With transition-state theory on r2SCAN+rVV10, we obtain for the reaction Ru(tmm)(CO)3 → Ru(tmm)(CO)2* + CO (Ru(tmm)(CO)3 = tricarbonyl(trimethylenemethane)ruthenium) at a full inhibitor layer of acetic acid (bound by AcOH + OH* → C2H3O2* + H2O; 3.8 per nm²), less one molecule per cell, on disordered RuO2 layer on Ru(0001), with 3.8 OH per nm² (a model of ruthenium's native oxide) (1.57 nm² cell, gas at 10 Pa) (remark: not checked against measurements; from a constrained structure, not a true saddle; one patch of a glass that a learned potential made; the reference layer relaxed to a lower form; the true top may be higher; with estimated vibrations) a log10 of the net rate per site in s⁻¹, ignoring competing reactions (150 °C) of -7.6, a log10 of the net rate per site in s⁻¹, ignoring competing reactions (250 °C) of -6.3 and a log10 of the net rate per site in s⁻¹, ignoring competing reactions (350 °C) of -5.4.
Calculations on the reaction RuCpEt(CO)2 → Ru(C5H5)Et(CO)* + CO (RuCpEt(CO)2 = dicarbonyl(cyclopentadienyl)(ethyl)ruthenium) on H/Si(100)-(2×1) at one H per dimer atom (1.18 nm² cell, gas at 10 Pa) with transition-state theory on HSE06-D3(BJ)//r2SCAN+rVV10 (remark: r2SCAN+rVV10 missed its lab check on sticking probabilities; a lower path may exist; with estimated vibrations) yield a log10 of the net rate per site in s⁻¹, ignoring competing reactions (150 °C) of -22.3, a log10 of the net rate per site in s⁻¹, ignoring competing reactions (250 °C) of -18.1, a log10 of the net rate per site in s⁻¹, ignoring competing reactions (350 °C) of -15.2 and a log10 of the net rate per site in s⁻¹, ignoring competing reactions (450 °C) of -13.1.
Calculations on the reaction O-H* + HfCl4 → O-HfCl3* + HCl at a full inhibitor layer of ethanol (bound by EtOH + OH* → C2H5O* + H2O; 5.6 per nm²), less one molecule per cell, on Cu2O(100) surface bearing 5.6 bridging OH groups per nm², representing the native oxide of copper (1.43 nm² cell, gas at 10 Pa) with transition-state theory on r2SCAN+rVV10 (remark: not checked against measurements; with estimated vibrations) yield a log10 of the net rate per site in s⁻¹, ignoring competing reactions (150 °C) of 1.7, a log10 of the net rate per site in s⁻¹, ignoring competing reactions (250 °C) of 1.3 and a log10 of the net rate per site in s⁻¹, ignoring competing reactions (350 °C) of 1.0.
With transition-state theory on rev-vdW-DF2//r2SCAN+rVV10, we obtain for the reaction Ru(acac)2(CO)2 → Ru(acac)2(CO)* + CO* (Ru(acac)2(CO)2 = bis(acetylacetonato)dicarbonylruthenium) at a full inhibitor layer of (dimethylamino)trimethylsilane (bound by SiMe3(NMe2) → SiC5H14N* + ½ H2; 1.9 per nm²), less one molecule per cell, on Ru (0001), bare (1.57 nm² cell, gas at 10 Pa) (remark: not checked against measurements; from a constrained structure, not a true saddle; the inhibitors move aside, over an unknown barrier; with estimated vibrations) a log10 of the net rate per site in s⁻¹, ignoring competing reactions (150 °C) of 4.1, a log10 of the net rate per site in s⁻¹, ignoring competing reactions (250 °C) of 4.1 and a log10 of the net rate per site in s⁻¹, ignoring competing reactions (350 °C) of 4.0.
Calculations on the reaction Hf(NMe2)4 → HfC8H24N4(H)* (in which the surface's O-H bond parts, with what it took from the surface in brackets; Hf(NMe2)4 = tetrakis(dimethylamido)hafnium) at a full inhibitor layer of 2,2,6,6-tetramethyl-3,5-heptanedione (enol) (bound by Hthd + OH* → C11H19O2* + H2O; 1.7 per nm²) on amorphous HfO2 with 6.7 OH per nm² (1.19 nm² cell, gas at 10 Pa) with transition-state theory on rev-vdW-DF2//r2SCAN+rVV10 (remark: not checked against measurements; one patch of a glass that a learned potential made; the product can fall back, so it assumes a further step that takes 1 s; with estimated vibrations) yield a log10 of the net rate per site in s⁻¹, ignoring competing reactions (150 °C) of -20.1, a log10 of the net rate per site in s⁻¹, ignoring competing reactions (250 °C) of -19.1 and a log10 of the net rate per site in s⁻¹, ignoring competing reactions (350 °C) of -19.4.
With transition-state theory on ωB97M-V//r2SCAN+rVV10, we obtain for the reaction Ru(chd)(CO)3 → Ru(chd)(CO)2* + CO (Ru(chd)(CO)3 = tricarbonyl(1,3-cyclohexadiene)ruthenium) at a full inhibitor layer of butanal (bound by butanal → C4H8O*; 0.9 per nm²) on amorphous Si3N4, surface groups: 4.3 NH2/nm² + 4.3 NH/nm² (1.16 nm² cell, gas at 10 Pa) (remark: not checked against measurements; an unconfirmed saddle; its edge-sharing tetrahedra may be unusually reactive; one patch of a glass that a learned potential made; the slab has a lower form; with estimated vibrations) a log10 of the net rate per site in s⁻¹, ignoring competing reactions (150 °C) of -10.8, a log10 of the net rate per site in s⁻¹, ignoring competing reactions (250 °C) of -9.0 and a log10 of the net rate per site in s⁻¹, ignoring competing reactions (350 °C) of -7.7.
With transition-state theory on rev-vdW-DF2//r2SCAN+rVV10, we obtain for the reaction O-H* + Ru(tmm)(CO)3 → O-Ru(CO)3(tmm·H)* (Ru(tmm)(CO)3 = tricarbonyl(trimethylenemethane)ruthenium) at a full inhibitor layer of butylphosphonic acid (bound by BuPO3H2 + OH* → PC4H10O3* + H2O; 1.4 per nm²), less one molecule per cell, on amorphous WO3 with 4.1 OH/nm² (model of the native oxide on W) (1.46 nm² cell, gas at 10 Pa) (remark: not checked against measurements; from a constrained structure, not a true saddle; one patch of a glass that a learned potential made; the product can fall back, so it assumes a further step that takes 1 s; with estimated vibrations) a log10 of the net rate per site in s⁻¹, ignoring competing reactions (150 °C) of -2.4, a log10 of the net rate per site in s⁻¹, ignoring competing reactions (250 °C) of -4.5 and a log10 of the net rate per site in s⁻¹, ignoring competing reactions (350 °C) of -6.0.
Calculations on the reaction Ru(EtCp)2 → C14H17Ru* + H* (by C-H scission; Ru(EtCp)2 = bis(ethylcyclopentadienyl)ruthenium) at a full inhibitor layer of 3-hexyne (bound by hexyne → C6H9* + ½ H2; 3.3 per nm²), less one molecule per cell, on Mo (110), bare (1.54 nm² cell, gas at 10 Pa) with transition-state theory on r2SCAN+rVV10 (remark: not checked against measurements; assumes that the H is carried off; with estimated vibrations) yield a log10 of the net rate per site in s⁻¹, ignoring competing reactions (150 °C) of 1.6, a log10 of the net rate per site in s⁻¹, ignoring competing reactions (250 °C) of 1.0 and a log10 of the net rate per site in s⁻¹, ignoring competing reactions (350 °C) of 0.6.
Calculations on the reaction O-[C2H6ClSi]* + Ru(EtCp)2 → O-Ru(EtCp)* + [C2H6ClSi]EtCp (Ru(EtCp)2 = bis(ethylcyclopentadienyl)ruthenium) at a full inhibitor layer of dichlorodimethylsilane (bound by SiMe2Cl2 + H* → SiC2H6Cl* + HCl; 2.8 per nm²), less one molecule per cell, on non-crystalline SiO2 with 4.1 surface OH groups per square nanometer (1.45 nm² cell, gas at 10 Pa) with transition-state theory on ωB97M-V//r2SCAN+rVV10 (remark: not checked against measurements; from a constrained structure, not a true saddle; one patch of a glass that a learned potential made; the slab has a lower form; with estimated vibrations) yield a log10 of the net rate per site in s⁻¹, ignoring competing reactions (150 °C) of -35.3, a log10 of the net rate per site in s⁻¹, ignoring competing reactions (250 °C) of -28.0 and a log10 of the net rate per site in s⁻¹, ignoring competing reactions (350 °C) of -23.0.
Calculations on the reaction AlCl3 → AlCl2* + Cl* at a full inhibitor layer of aniline (bound by aniline → C6H6N* + ½ H2; 2.0 per nm²) on W (110), bare (1.48 nm² cell, gas at 10 Pa) with transition-state theory on r2SCAN+rVV10 (remark: not checked against measurements; the product can fall back, so it assumes a further step that takes 1 s; with estimated vibrations) yield a log10 of the net rate per site in s⁻¹, ignoring competing reactions (150 °C) of 1.3, a log10 of the net rate per site in s⁻¹, ignoring competing reactions (250 °C) of 1.0 and a log10 of the net rate per site in s⁻¹, ignoring competing reactions (350 °C) of 0.9.
With transition-state theory on rev-vdW-DF2//r2SCAN+rVV10, we obtain for the reaction HfCp(NMe2)3 → Hf(C5H5)(NMe2)2* + NMe2* (HfCp(NMe2)3 = (cyclopentadienyl)tris(dimethylamido)hafnium) at a full inhibitor layer of butanethiol (bound by BuSH → C4H9S* + ½ H2; 6.1 per nm²), less one molecule per cell, on bare Cu(111) (1.48 nm² cell, gas at 10 Pa) (remark: not checked against measurements; a surface atom is drawn up, over an unknown barrier; from a constrained structure, not a true saddle; its electronic state is in doubt; the final products' energy is unknown; with estimated vibrations) a log10 of the net rate per site in s⁻¹, ignoring competing reactions (150 °C) of -45.1, a log10 of the net rate per site in s⁻¹, ignoring competing reactions (250 °C) of -37.5 and a log10 of the net rate per site in s⁻¹, ignoring competing reactions (350 °C) of -32.4.
With transition-state theory on optB88-vdW//r2SCAN+rVV10, we obtain for the reaction O-H* + Hf(NMe2)4 → O-Hf(NMe2)3* + HNMe2 (Hf(NMe2)4 = tetrakis(dimethylamido)hafnium) at a full inhibitor layer of (dimethylamino)trimethylsilane (bound by SiMe3(NMe2) + H* → SiC3H9* + C2H7N; 2.7 per nm²), less one molecule per cell, on amorphous MoO3 with 4.1 OH per nm² (a model of molybdenum's native oxide) (1.46 nm² cell, gas at 10 Pa) (remark: not checked against measurements; from a constrained structure, not a true saddle; its electronic state is in doubt; one patch of a glass that a learned potential made; the true top may be higher; with estimated vibrations) a log10 of the net rate per site in s⁻¹, ignoring competing reactions (150 °C) of 3.5, a log10 of the net rate per site in s⁻¹, ignoring competing reactions (250 °C) of 4.0 and a log10 of the net rate per site in s⁻¹, ignoring competing reactions (350 °C) of 3.4.
With transition-state theory on rev-vdW-DF2//r2SCAN+rVV10, we obtain for the reaction Ru(EtCp)(dmpd) → Ru(dmpd)* + EtCp* (Ru(EtCp)(dmpd) = (2,4-dimethylpentadienyl)(ethylcyclopentadienyl)ruthenium) at a full inhibitor layer of butanethiol (bound by BuSH → C4H9S* + ½ H2; 5.6 per nm²), less one molecule per cell, on clean TiN(100) (1.78 nm² cell, gas at 10 Pa) (remark: not checked against measurements; from a constrained structure, not a true saddle; its electronic state is in doubt; the final products' energy is unknown; the reference layer relaxed to a lower form; with estimated vibrations) a log10 of the net rate per site in s⁻¹, ignoring competing reactions (150 °C) of -74.5, a log10 of the net rate per site in s⁻¹, ignoring competing reactions (250 °C) of -60.5 and a log10 of the net rate per site in s⁻¹, ignoring competing reactions (350 °C) of -50.9.
Calculations on the reaction Ge-H* + Ru(tmm)(CO)3 → Ge-Ru(CO)3(tmm·H)* (Ru(tmm)(CO)3 = tricarbonyl(trimethylenemethane)ruthenium) on Si0.5Ge0.5(100)(2×1) at 1 ML H coverage (one H on each dimer atom) (1.22 nm² cell, gas at 10 Pa) with transition-state theory on ωB97M-V//r2SCAN+rVV10 (remark: r2SCAN+rVV10 missed its lab check on sticking probabilities; from a constrained structure, not a true saddle; one random arrangement of the alloy; with estimated vibrations) yield a log10 of the net rate per site in s⁻¹, ignoring competing reactions (150 °C) of -16.1, a log10 of the net rate per site in s⁻¹, ignoring competing reactions (250 °C) of -13.2, a log10 of the net rate per site in s⁻¹, ignoring competing reactions (350 °C) of -11.2 and a log10 of the net rate per site in s⁻¹, ignoring competing reactions (450 °C) of -9.7.
With transition-state theory on optB88-vdW//r2SCAN+rVV10, we obtain for the reaction GeH4 → GeH3* + H* on clean Ge(100)-p(2×2) with buckled dimers (1.28 nm² cell, gas at 10 Pa) (remark: r2SCAN+rVV10 missed its lab check on sticking probabilities; a by-product's leaving isn't counted; a lower path may exist; the product can fall back, so it assumes a further step that takes 1 s) a log10 of the net rate per site in s⁻¹, ignoring competing reactions (150 °C) of -1.4, a log10 of the net rate per site in s⁻¹, ignoring competing reactions (250 °C) of -0.8, a log10 of the net rate per site in s⁻¹, ignoring competing reactions (350 °C) of -1.6 and a log10 of the net rate per site in s⁻¹, ignoring competing reactions (450 °C) of -2.8.
With transition-state theory on HSE06-D3(BJ)//r2SCAN+rVV10, we obtain for the reaction O-H* + Hf(NMe2)4 → O-Hf(NMe2)3* + HNMe2 (Hf(NMe2)4 = tetrakis(dimethylamido)hafnium) at a full inhibitor layer of butylphosphonic acid (bound by BuPO3H2 + OH* → PC4H10O3* + H2O; 4.5 per nm²), less one molecule per cell, on hydroxylated m-ZrO2(-111) with 4.5 × 10¹⁴ bridging OH/cm² (1.33 nm² cell, gas at 10 Pa) (remark: not checked against measurements; a higher saddle may lie on the way; an unconfirmed saddle; the reference layer relaxed to a lower form; the separated products may be too high; with estimated vibrations) a log10 of the net rate per site in s⁻¹, ignoring competing reactions (150 °C) of -18.7, a log10 of the net rate per site in s⁻¹, ignoring competing reactions (250 °C) of -16.7 and a log10 of the net rate per site in s⁻¹, ignoring competing reactions (350 °C) of -15.3.
Calculations on the reaction Mo(CO)6 → Mo(CO)5* + CO on non-crystalline TiO2 with 4.1 surface OH groups per square nanometer (1.46 nm² cell, gas at 10 Pa) with transition-state theory on HSE06-D3(BJ)//r2SCAN+rVV10 (remark: r2SCAN+rVV10 missed its lab check on sticking probabilities; one patch of a glass that a learned potential made) yield a log10 of the net rate per site in s⁻¹, ignoring competing reactions (150 °C) of -6.5, a log10 of the net rate per site in s⁻¹, ignoring competing reactions (250 °C) of -5.3, a log10 of the net rate per site in s⁻¹, ignoring competing reactions (350 °C) of -4.5 and a log10 of the net rate per site in s⁻¹, ignoring competing reactions (450 °C) of -3.9.
With transition-state theory on rev-vdW-DF2//r2SCAN+rVV10, we obtain for the reaction O-H* + Ru(EtCp)2 → O-Ru(EtCp)* + EtCpH (Ru(EtCp)2 = bis(ethylcyclopentadienyl)ruthenium) at a full inhibitor layer of acetic acid (bound by AcOH + OH* → C2H3O2* + H2O; 3.9 per nm²), less one molecule per cell, on non-crystalline Ta2O5 with 4.7 surface OH groups per square nanometer (1.27 nm² cell, gas at 10 Pa) (remark: not checked against measurements; no saddle was found; one patch of a glass that a learned potential made; other bonds change too; the products lie above the transition state; the slab has a lower form; with estimated vibrations) a log10 of the net rate per site in s⁻¹, ignoring competing reactions (150 °C) of -12.5, a log10 of the net rate per site in s⁻¹, ignoring competing reactions (250 °C) of -9.2 and a log10 of the net rate per site in s⁻¹, ignoring competing reactions (350 °C) of -7.0.
Calculations on the reaction Mo(cht)(CO)3 → Mo(cht)(CO)2* + CO (Mo(cht)(CO)3 = tricarbonyl(cycloheptatriene)molybdenum) at a full inhibitor layer of butylphosphonic acid (bound by BuPO3H2 + OH* → PC4H10O3* + H2O; 5.4 per nm²) on non-crystalline Al2O3 with 7.2 surface OH groups per square nanometer (1.11 nm² cell, gas at 10 Pa) with transition-state theory on rev-vdW-DF2//r2SCAN+rVV10 (remark: not checked against measurements; from a constrained structure, not a true saddle; one patch of a glass that a learned potential made; the final products' energy is unknown; the reference layer relaxed to a lower form; the slab has a lower form; with estimated vibrations) yield a log10 of the net rate per site in s⁻¹, ignoring competing reactions (150 °C) of -162.0, a log10 of the net rate per site in s⁻¹, ignoring competing reactions (250 °C) of -131.5 and a log10 of the net rate per site in s⁻¹, ignoring competing reactions (350 °C) of -110.7.